formula; symmetry; system; method; remark; result
CaSO4; P6422; neutral S interstitial, 54-atom cell, from the pure elements; r²SCAN; doubtful: the cell isn't fully relaxed; formation energy 2.90 eV
Ta2NbAl2; P4/mbm; (100) surface, 13.9 Å film; HSE; doubtful: it includes the strain energy of another functional's geometry; surface energy 2.88 J/m²
Sr3Au2In7(100); #12; 15.0 Å thick; PET-MAD-S 1.6 (machine-learned potential); -; surface energy 0.64 J/m²
2H-tantalum disulfide; -; -; TASK; -; density of states within about 0.4 eV of the Fermi level 0.586 states/eV per atom
Ti3Ir2NiInAl2; #38; V_{Ti}^× (site 2 of 2), 27-atom host supercell; HSE; -; density of states within about 0.4 eV of the Fermi level 0.443 states/eV per atom
yttrium iodide; -; V_{I}^× (2-fold site) in a sheet, 32-atom host supercell; LDA; -; electron affinity 4.14 eV
iron; #225; vanadium substitutional, substituted fraction x = 1/27; PBEsol+DMFT; -; "largest lasting moment of a d shell in the paramagnet 0.725 μB; largest instantaneous moment of a d shell 1.954 μB"
Ca2AuGe2; C2/m; Ti substituting for Ca (11-fold site), 1 in 12; HSE; -; substitution energy 1.73 eV
Li5Tl2; #166; Ag_{Tl}, substituted fraction x = 1/8; SevenNet-0 (machine-learned potential); -; substitution energy 0.24 eV
Zr4ZnO2; #11; V_{Zn}^×, 28-atom host supercell; r²SCAN; -; density of states within about 0.4 eV of the Fermi level 0.483 states/eV per atom
NbVO5; #62; Mn_{Nb}, substituted fraction x = 1/4; vdW-DF-C09; -; "net spin moment of the cell 2 μB; largest spin moment on one atom 2.002 μB"
Sc2In3GaN6; #12; -; HISS+SOC; -; calculated smallest direct gap 2.401 eV
Cu2ZnSiSSe3(010); #8; 11.5 Å thick; LDA; -; ionization potential 5.37 eV
NiFe2Se4(110); #12; 9.9 Å thick; r2SCAN+rVV10; doubtful; work function 5.47 eV
In3Se4; P-43m; S substituting for Se, 1 in 16; r²SCAN; -; density of states within about 0.4 eV of the Fermi level 0.340 states/eV per atom
theta-TaN; P-6m2; Na substituting for Ta, 1 in 18; GGA-PBEsol; -; substitution energy 3.99 eV